Simulation summary

crystal	space group	functional	net magnetic moment μ [μ_B/atom]
Li4(CN2)F2	C2/m	hybrid DFT (HSE06)	0.00